Simulation summary

Calculations on Hf2Zr4CB5 [P3m1] with PBEsol yield a mass density of 7.861 g/cm3, a mean nearest-neighbour distance of 2.384 Å, a cell length a of 3.381 Å, a lattice constant c of 16.82 Å and an average B-site bond length (6 nearest neighbors) of 2.417 Å.
With PBE, we obtain for Au4PbBi [F-43m] (-0.8% biaxial strain in the (001) plane) a mass density of 14.96 g/cm3, a mean nearest-neighbour distance of 3.013 Å, a shortest Au–neighbor distance in the first coordination shell of 2.846 Å, a first-shell Au bond distance (max.) of 2.881 Å and an out-of-plane strain normal to (001) of 1.399 %.